Calculated properties

## amorphous In-Ga-Zn oxide (In:Ga:Zn = 1:3:6), Zn atom (bonded to 4 O; 3.46 Å from the defect) at an O vacancy with one H 3.6 Å away (charge -1; as H on metal; the missing O was bonded to 4 Zn; the metals nearest to the vacant site are Zn at 1.6 Å, In at 1.6 Å, Zn at 1.9 Å, Zn at 3.3 Å and Zn at 3.5 Å)
r²SCAN results
remark: not checked against measurements; a learned potential made the glass; metals trap two of the electrons, and in HSE06 such forms are almost never as stable as charge +1; without the cell's charged background, about 0.2 eV higher per unit of positive charge; with the core hole its sign may differ
initial-state Zn 1s binding-energy shift (relative to its element's mean in the defect-free film): 0.21 eV
initial-state Zn 1s binding-energy shift (relative to the same atom without the defect): 0.18 eV